rVV10 predicts that C14H12F12I2N2 (space group P-1) (at 2 GPa) has a softest optical mode frequency at q = 0 (negative if unstable) of 43.49 1/cm. EAM (force field) gives FeNi3Pt4 (space group I4/mmm) a softest optical mode frequency at q = 0 (negative if unstable) of 32.66 1/cm. optB88-vdW gives Au2PbSb (space group P4/mmm) a softest optical mode frequency at q = 0 (negative if unstable) of 21.41 1/cm. SevenNet-l3i5 (machine-learned potential) predicts that Ag2CuPO4 (space group P1) has a softest optical mode frequency at q = 0 (negative if unstable) of 52.48 1/cm. HSE06 gives Pt3Ni4 (space group R3) a softest optical mode frequency at q = 0 (negative if unstable) of -266.9 1/cm. PBEsol gives MnPtPdCu (space group F-43m) (remark: not the ground state) a softest optical mode frequency at q = 0 (negative if unstable) of 139.8 1/cm. PBEsol gives PbTiTeO6 (space group P-6c2) a softest optical mode frequency at q = 0 (negative if unstable) of 57.69 1/cm, a ⟨ε_∞⟩ of 5.178 and a n_avg (long-wavelength limit, mean over directions) of 2.276. MACE-MPA-0 (machine-learned potential) gives Zn3PrBi2 (space group P-3m1) a softest optical mode frequency at q = 0 (negative if unstable) of 55.54 1/cm. rVV10 predicts that C5H5BrClN (space group Pca21) (at 0.5 GPa) has a softest optical mode frequency at q = 0 (negative if unstable) of 18.51 1/cm. PET-OMAD-S (machine-learned potential) gives Y2AlInN4 (space group Cmmm) a softest optical mode frequency at q = 0 (negative if unstable) of -198.0 1/cm. LDA predicts that ScMnPb (space group P4/nmm) has a softest optical mode frequency at q = 0 (negative if unstable) of 57.06 1/cm. SevenNet-0 (machine-learned potential) gives BaCdMnZn2As2O2 (space group I4mm) a softest optical mode frequency at q = 0 (negative if unstable) of -39.12 1/cm.